Computed values

compound  case  theory  remark  result
reaction Mo(N(CH3)2)3* → Mo(N(CH3)2)2* + N(CH3)2* on Si-terminated hexagonal MoSi2(10-11)  -  harmonic transition-state theory on optB88-vdW//rev-vdW-DF2  the same calculation in rev-vdW-DF2 missed its lab check on barriers; the saddle has no imaginary mode on a rigid slab  log10 of the forward rate constant in s⁻¹ (200 °C) 12.0; log10 of the forward rate constant in s⁻¹ (300 °C) 12.1; log10 of the forward rate constant in s⁻¹ (400 °C) 12.2; log10 of the backward rate constant in s⁻¹ (300 °C, per site at unit coverages) 2.0
formation of TaBr2* and an adsorbed nitrogen atom from TaNBr2* on nitrogen-terminated ε-TaN(10-11)  -  harmonic transition-state theory on RPBE//rev-vdW-DF2  the saddle has no imaginary mode on a rigid slab  log10 of the forward rate constant in s⁻¹ (200 °C) -4.1; log10 of the forward rate constant in s⁻¹ (300 °C) -1.1; log10 of the forward rate constant in s⁻¹ (400 °C) 1.1; log10 of the backward rate constant in s⁻¹ (300 °C, per site at unit coverages) 8.5
the reaction CCHCHC(C)C* → CCHCHCC* + C* on Ru(10-15)  -  harmonic transition-state theory on optB88-vdW//rev-vdW-DF2  the same calculation in rev-vdW-DF2 missed its lab check on barriers  log10 of the forward rate constant in s⁻¹ (200 °C) 1.1; log10 of the forward rate constant in s⁻¹ (300 °C) 3.3; log10 of the forward rate constant in s⁻¹ (400 °C) 4.8; log10 of the backward rate constant in s⁻¹ (300 °C, per site at unit coverages) -5.2
reaction Mo(N(CH3)2)4* + O* → Mo(CH3NCH2)(N(CH3)2)3* + OH* on Mo(110) precovered with 9.1 O per nm²  1.75 nm² of surface per periodic cell  harmonic transition-state theory on optB88-vdW//rev-vdW-DF2  the same calculation in rev-vdW-DF2 missed its lab check on clean surfaces' barriers; may be too fast, as any rise to the separated fragments isn't counted  log10 of the forward rate constant in s⁻¹ (200 °C, per site at unit coverages) 0.8; log10 of the forward rate constant in s⁻¹ (300 °C, per site at unit coverages) 2.9; log10 of the forward rate constant in s⁻¹ (400 °C, per site at unit coverages) 4.4
formation of SiF2* and an adsorbed iodine atom from SiF2I* on silicon-terminated C49-type TiSi2(021) (Miller indices for a < c < b)  -  harmonic transition-state theory on optB88-vdW//rev-vdW-DF2  the same calculation in rev-vdW-DF2 missed its lab check on barriers; a pose with a barely broken bond is lower; the surface itself rearranges; an earlier saddle may be higher  log10 of the forward rate constant in s⁻¹ (200 °C) 11.1; log10 of the forward rate constant in s⁻¹ (300 °C) 11.3; log10 of the forward rate constant in s⁻¹ (400 °C) 11.4
the reaction CH3NH2* → CH2NH2* + H* on Rh(111)  -  harmonic transition-state theory on optB88-vdW//rev-vdW-DF2  the same calculation in rev-vdW-DF2 missed its lab check on barriers  log10 of the forward rate constant in s⁻¹ (200 °C) 4.6; log10 of the forward rate constant in s⁻¹ (300 °C) 5.9; log10 of the forward rate constant in s⁻¹ (400 °C) 6.9; log10 of the backward rate constant in s⁻¹ (300 °C, per site at unit coverages) 5.5; log10 of the reaction probability per collision from the gas (300 °C) -0.1
reaction AlH(N(CH3)2)* → Al(N(CH3)2)* + H* on Al-terminated Al3Ta(110)  -  harmonic transition-state theory on optB88-vdW//rev-vdW-DF2  the same calculation in rev-vdW-DF2 missed its lab check on barriers  log10 of the forward rate constant in s⁻¹ (200 °C) 4.4; log10 of the forward rate constant in s⁻¹ (300 °C) 5.9; log10 of the forward rate constant in s⁻¹ (400 °C) 7.0
dissociation of surface-bound cyclo[CH(SiH2)CHCHCHCH] into cyclo[CH(SiH)CHCHCHCH]* and H* on Mo3Si(110) terminated by Si  -  harmonic transition-state theory on rev-vdW-DF2  this method missed its lab check on barriers  log10 of the forward rate constant in s⁻¹ (200 °C) 10.0; log10 of the forward rate constant in s⁻¹ (300 °C) 10.8; log10 of the forward rate constant in s⁻¹ (400 °C) 11.5; log10 of the backward rate constant in s⁻¹ (300 °C, per site at unit coverages) 13.1
formation of CHCHCH* and C2* from CHCHCHCC* on the Si-terminated (111) face of CoSi2 precoated with silicon at 16.1 at./nm²  1.12 nm² of surface per periodic cell  harmonic transition-state theory on r2SCAN+rVV10//rev-vdW-DF2  the same calculation in rev-vdW-DF2 missed its lab check on clean surfaces' barriers; the surface itself rearranges  log10 of the forward rate constant in s⁻¹ (200 °C) -5.0; log10 of the forward rate constant in s⁻¹ (300 °C) -1.7; log10 of the forward rate constant in s⁻¹ (400 °C) 0.5
the reaction W(CO)4* → W(CO)3* + CO* on W(110)  -  harmonic transition-state theory on RPBE//rev-vdW-DF2  the barrier may be far too high, as the path may not begin at the reactant's lowest pose  log10 of the forward rate constant in s⁻¹ (200 °C) 5.5; log10 of the forward rate constant in s⁻¹ (300 °C) 6.8; log10 of the forward rate constant in s⁻¹ (400 °C) 7.6; log10 of the backward rate constant in s⁻¹ (300 °C, per site at unit coverages) 9.4
elementary step CHCC* + * → CCC* + H* on θ-CuAl2(001) with Al termination  -  harmonic transition-state theory on RPBE//rev-vdW-DF2  the surface itself rearranges  log10 of the forward rate constant in s⁻¹ (200 °C) -6.9; log10 of the forward rate constant in s⁻¹ (300 °C) -3.4; log10 of the forward rate constant in s⁻¹ (400 °C) -0.9; log10 of the backward rate constant in s⁻¹ (300 °C, per site at unit coverages) 3.9
elementary step Al(CH3)2* + ScCl3* → Al(CH3)2Cl* + ScCl2* on Al/Sc-terminated Al3Sc(111)  -  harmonic transition-state theory on RPBE//rev-vdW-DF2  the saddle is only one stage's, and another may be higher; DFT didn't follow the whole path  log10 of the forward rate constant in s⁻¹ (200 °C, per site at unit coverages) 0.3; log10 of the forward rate constant in s⁻¹ (300 °C, per site at unit coverages) 2.4; log10 of the forward rate constant in s⁻¹ (400 °C, per site at unit coverages) 3.9; log10 of the backward rate constant in s⁻¹ (300 °C, per site at unit coverages) 8.7
the reaction NH3* → NH2* + H* on Ir(111) precovered with 3.1 acac per nm²  1.61 nm² cell, acac: acetylacetonate  harmonic transition-state theory on rev-vdW-DF2  this method missed its lab check on clean surfaces' barriers; the layer rearranges into a higher form than its reference, and a lower one may exist; the layer has a lower arrangement that the search missed; the layer rearranges into a lower form than its reference; the search may have missed a lower arrangement of the layer  log10 of the forward rate constant in s⁻¹ (200 °C) 2.5; log10 of the forward rate constant in s⁻¹ (300 °C) 4.4; log10 of the forward rate constant in s⁻¹ (400 °C) 5.8
Mo(NH2)Br4*-to-Mo(HBr)(NH)Br3* conversion on Mo/N-terminated beta-Mo2N(001)  -  harmonic transition-state theory on RPBE//rev-vdW-DF2  -  log10 of the forward rate constant in s⁻¹ (200 °C) -3.0; log10 of the forward rate constant in s⁻¹ (300 °C) -0.1; log10 of the forward rate constant in s⁻¹ (400 °C) 2.0; log10 of the backward rate constant in s⁻¹ (300 °C) 10.0
*CH3CH(CH3)NCHCHNC(CH3)CH3 → *CH3CH(CH3)NCHCHNC(CH2)CH3 + *H on the Al/Ni-terminated NiAl(110) facet  -  harmonic transition-state theory on optB88-vdW//rev-vdW-DF2  the same calculation in rev-vdW-DF2 missed its lab check on barriers  log10 of the forward rate constant in s⁻¹ (200 °C) 4.9; log10 of the forward rate constant in s⁻¹ (300 °C) 6.3; log10 of the forward rate constant in s⁻¹ (400 °C) 7.2; log10 of the backward rate constant in s⁻¹ (300 °C, per site at unit coverages) 8.7
the reaction (CH3)3CNH* → (CH3)3CN* + H* on Si-terminated Mo5Si3(110)  -  harmonic transition-state theory on RPBE//rev-vdW-DF2  -  log10 of the forward rate constant in s⁻¹ (200 °C) 0.1; log10 of the forward rate constant in s⁻¹ (300 °C) 2.4; log10 of the forward rate constant in s⁻¹ (400 °C) 4.0; log10 of the backward rate constant in s⁻¹ (300 °C, per site at unit coverages) 0.6
the reaction CH3CCH2* → CH2CCH2* + H* on Cu(111)  -  harmonic transition-state theory on r2SCAN+rVV10//rev-vdW-DF2  the same calculation in rev-vdW-DF2 missed its lab check on barriers  log10 of the forward rate constant in s⁻¹ (200 °C) 3.9; log10 of the forward rate constant in s⁻¹ (300 °C) 5.4; log10 of the forward rate constant in s⁻¹ (400 °C) 6.5; log10 of the backward rate constant in s⁻¹ (300 °C, per site at unit coverages) 7.9
reaction cod* → cyclo[CH2CH2CHCHCH2CHCHCH]* + H* on Si-terminated PtSi(011) (axes b < a < c)  cod: 1,5-cyclooctadiene  harmonic transition-state theory on r2SCAN+rVV10//rev-vdW-DF2  the same calculation in rev-vdW-DF2 missed its lab check on barriers  log10 of the forward rate constant in s⁻¹ (200 °C) 2.0; log10 of the forward rate constant in s⁻¹ (300 °C) 3.8; log10 of the forward rate constant in s⁻¹ (400 °C) 5.1; log10 of the reaction probability per collision from the gas (300 °C) 0.0
AlH2Cl* → AlH2* + Cl* on the Al-terminated RuAl(100) surface  -  harmonic transition-state theory on optB88-vdW//rev-vdW-DF2  the same calculation in rev-vdW-DF2 missed its lab check on barriers  log10 of the forward rate constant in s⁻¹ (200 °C) 7.6; log10 of the forward rate constant in s⁻¹ (300 °C) 8.4; log10 of the forward rate constant in s⁻¹ (400 °C) 9.0; log10 of the backward rate constant in s⁻¹ (300 °C, per site at unit coverages) 9.3; log10 of the reaction probability per collision from the gas (300 °C) 0.0
reaction Ti(N(CH3)2)3(Cp)* → Ti(N(CH3)2)3* + (Cp)* on Si-terminated TiSi(210) (axes b < c < a)  -  harmonic transition-state theory on rev-vdW-DF2  this method missed its lab check on barriers  log10 of the forward rate constant in s⁻¹ (200 °C) 5.4; log10 of the forward rate constant in s⁻¹ (300 °C) 6.6; log10 of the forward rate constant in s⁻¹ (400 °C) 7.5; log10 of the backward rate constant in s⁻¹ (300 °C, per site at unit coverages) -6.3; log10 of the reaction probability per collision from the gas (300 °C) -2.9
elementary step Al(CH3)2Cl* + IrCl(CO)3* → Al(CH3)2Cl2* + Ir(CO)3* on Al/Ir-terminated IrAl(110)  -  harmonic transition-state theory on RPBE//rev-vdW-DF2  only an estimate, as no saddle converged; further bonds break past the saddle  log10 of the forward rate constant in s⁻¹ (200 °C, per site at unit coverages) -3.1; log10 of the forward rate constant in s⁻¹ (300 °C, per site at unit coverages) -0.4; log10 of the forward rate constant in s⁻¹ (400 °C, per site at unit coverages) 1.5; log10 of the backward rate constant in s⁻¹ (300 °C, per site at unit coverages) -1.4
the reaction (Cp)* → CHCHCHCHCH* on N/Ti-terminated TiN(100)  -  harmonic transition-state theory on optB88-vdW//rev-vdW-DF2  the same calculation in rev-vdW-DF2 missed its lab check on barriers  log10 of the forward rate constant in s⁻¹ (200 °C) -12.5; log10 of the forward rate constant in s⁻¹ (300 °C) -8.2; log10 of the forward rate constant in s⁻¹ (400 °C) -5.1; log10 of the backward rate constant in s⁻¹ (300 °C) 9.9